[GGA-PBEsol] ScYN2 [P4/mmm], (110) slab, 9.4 Å thick: mean distance to the nearest neighbour = 2.229 Å, distance between the film's outermost nuclei = 7.133 Å, shortest distance between two atoms = 2.114 Å